compound & symmetry & system & functional & remark & result \\
\hline
rhombohedral In$_{2}$Al$_{2}$P$_{3}$As & R3m & - & r²SCAN & - & lowest zone-center optical phonon frequency (negative if imaginary) 44.53 cm^-1; ε$_{∞}$ (isotropic average) 8.708; directionally averaged long-wavelength refractive index 2.951 \\
TaAlRu3 & Cmcm & - & MS-PBEl & - & formation energy per atom -0.44 eV per atom \\
Zr2RuSi2 & Immm & +0.5% uniaxial strain along [001] & PET-OMat-S (machine-learned potential) & - & volume per atom 16.9 Å3/atom \\
Mg3CdTe4 & P-43m & - & r²SCAN & - & average κ$_{L}$ at 300 K 7.447 W/m·K; average lattice thermal conductivity of the isotopically pure crystal at 300 K 7.672 W/m·K \\
Zr4Cu3In & P4/mmm & - & PBEsol & without LO-TO splitting & highest-frequency Γ mode without LO–TO splitting 220 cm^-1 \\
rhombohedral MgCaO$_{2}$ & R$\bar{3}$m & biaxially strained by -0.8% in the (0001) plane & PBEsol & - & static k value 13.2 \\
rhombohedral Sn$_{2}$Pb$_{3}$Se$_{2}$Te$_{3}$ & R3m & -1.6% strain applied along the [1$\bar{1}$00] axis & PBEsol0 & - & volume per atom 30.2 Å3/atom \\
trigonal GaAl$_{5}$SbAs$_{5}$ & P3m1 & biaxially strained by -4.5% in the (0001) plane & HSE06 & - & calculated VBM–CBM gap 0.54 eV \\
γ-germanium nitride & - & - & TM & - & volume per atom 10.0 Å3/atom \\
Sn3Ge5 & I-42m & - & PET-OMat-S (machine-learned potential) & - & volume per atom 22.7 Å3/atom \\
rhombohedral LaZnAsO & R$\bar{3}$m & - & r²SCAN+D3(BJ) & - & volume per atom 19.2 Å3/atom \\
tetragonal Nb$_{3}$Te$_{2}$ & I4/mmm & biaxially strained by -2% in the (001) plane & r²SCAN+D3(BJ) & - & volume per atom 21.7 Å3/atom \\